Simulation summary

thermal (plasma-free) ALD of Pt on Pt(111), Pt(CH3)2(CO)2 + H2O2 chemistry, doses: 10 Pa for 2 s then 100 Pa for 10 s, with 5 s purges by a mean-field microkinetic model on RPBE//rev-vdW-DF2 (worse than guessing on published processes) (remark: this model missed its lab check; the model has no sink for the precursor's carbon, so any that stays limits growth; saturation is unsure, as dense layers rebuild the surface; self-limited growth) → net Pt growth per cycle at 300 °C 5.4 atoms/nm²